Simulation summary

Q: What does binary-encounter-Bethe (BEB) theory on Hartree-Fock orbitals with an ωB97M-V threshold give for gaseous MoCl3(PMe3)2 (name: trichlorobis(trimethylphosphine)molybdenum) (remark: not checked against measurements; Hartree-Fock's electronic state may differ from DFT's)?
A: The maximum total electron ionization cross section σ_max is 38.1 Å² and the E(σ_max) for electron-impact ionization is 71 eV.

Task: estimate the r2SCAN result for an O atom (bonded to 2 In, 1 Ga and 1 Zn; 2.43 Å from the defect) at interstitial H (charge +1; as a hydroxyl; nearest metals Zn at 2.4 Å, Zn at 2.4 Å, In at 2.5 Å, Ga at 2.6 Å and Ga at 2.9 Å) in a-InGaZnO4 obtained at a quenching rate of 3 K ps⁻¹ (remark: not checked against measurements; a learned potential made the glass; includes a lasting rearrangement of the glass; without the cell's charged background, about 0.2 eV higher per unit of positive charge; with the core hole its sign may differ).
Answer: initial-state ΔBE(O 1s) vs. the O mean in the defect-free film -0.41 eV and initial-state oxygen 1s core-electron binding energy minus that of the same atom without the defect -0.08 eV

Q: What does LDA give for a bilayer of α-In2Se3-type In2S3 (fourfold side down) on α-In2Se3-type In2S3 (fourfold side up) in AcBbA AbBcA stacking (stacking order: bottom → top, anions: uppercase) (remark: not checked against measurements; a layer's own planes slip at some shifts, so it may keep its form only by symmetry)?
A: The relative energy (AcBbA BcCaB stacking taken as zero) is 77.41 meV per unit cell and the perpendicular distance between facing atomic planes of neighbouring layers is 3.681 angstrom.

Q: What does RPBE give for a regular In-O bond near the interface of amorphous Al2O3 on amorphous In3GaZn2O8 (3.3 Å into the amorphous In3GaZn2O8 from interface 2, total charge 0, reaction: In-O + H2 → In-H + H-O) (remark: one path at one site in one model; the bonds that change differ from those named; an end point may not be fully relaxed; not checked against measurements)?
A: The formation energy of the initial state from the neutral site and gas-phase H2 is 0.88 eV.

Task: estimate the PBEsol on rescaled r2SCAN geometries result for interstitial N in Ir (Fm-3m) (most stable site, N next to 4 Ir, N taken from NH3 with release of H2) (remark: the same calculation in r2SCAN missed its lab check on heats of solution).
Answer: E_sol (no ZPE) 4.08 eV and solution energy with zero-point vibrational energy (ZPVE) evaluated at the r2SCAN level 3.71 eV

Task: estimate the transition-state theory on rev-vdW-DF2//r2SCAN+rVV10 result for the reaction HCOOH → CHO2* + H* (by C-H scission) on clean (110) surface of tungsten (10 Pa gas pressure, 1.13 nm² cell) (remark: this method missed its lab check on sticking probabilities).
Answer: log10 of the site-normalised net rate (s⁻¹) at 150 °C, parallel reactions not considered 4.6, log10 of the site-normalised net rate (s⁻¹) at 250 °C, parallel reactions not considered 4.5, log10 of the site-normalised net rate (s⁻¹) at 350 °C, parallel reactions not considered 4.5 and log10 of the site-normalised net rate (s⁻¹) at 450 °C, parallel reactions not considered 4.5

Q: What does optB88-vdW//r2SCAN+rVV10 give for the reaction N-H* + Hf(MeCp)2Me(OMe) → N-Hf(MeCp)2Me* + MeOH (Hf(MeCp)2Me(OMe) = methoxo(methyl)bis(methylcyclopentadienyl)hafnium) at a full inhibitor layer of acetic acid (bound by AcOH + NH2* → C2H3O2* + NH3; 4.3 per nm²) on amorphous Si3N4 with 4.3 NH2 and 4.3 NH per nm² (1.16 nm² cell) (remark: not checked against measurements; a spectator ligand has slipped on or left its metal; its edge-sharing tetrahedra may be unusually reactive; one patch of a glass that a learned potential made; the slab has a lower form)?
A: The apparent activation energy relative to the separated reactants is 1.32 eV, the activation energy from the adsorbed state is 2.43 eV, the ΔE_TS = E_TS(with inhibitor) − E_TS(without inhibitor), best site on each surface is 1.55 eV, the reaction energy with the products still adsorbed, referenced to the separated reactants is 0.91 eV and the ΔE, separated reactants → separated products is 1.75 eV.

Q: What does r2SCAN+rVV10 give for antiparallel bilayer HfS2 with AbC AcB stacking (compressive normal stress of 8 GPa across the layers, letters run bottom to top, capital letters denote anions) (remark: not checked against measurements)?
A: The vacuum-aligned VBM (upper-side vacuum as zero, at 0.21 of the Γ-to-K path) is -6.578 eV, the layer-projected weight of the valence band maximum (VBM) on layer 1 from the bottom is 49 %, the layer-projected weight of the valence band maximum (VBM) on layer 2 from the bottom is 51 %, the E_CBM(M) − E_vac (top side) is -5.116 eV, the contribution of layer 1 from the bottom to the conduction band minimum is 55 % and the contribution of layer 2 from the bottom to the conduction band minimum is 45 %.